Calculated properties

[r2SCAN meta-GGA] Ga vacancy with added 3 H near the interface of Al₂O₃ on GaN(0001), 0.8 Å into the GaN from interface 1, the Ga face, (0001), of GaN against Al2O3 (remark: one site in one model; a metastable level in HSE06; the defect moves or rebonds away from this site; includes a wider rearrangement of the stack; the same calculation in HSE06 missed its lab check): thermodynamic charge transition level ε(+3/+2) referenced to the GaN valence band maximum = 0.94 eV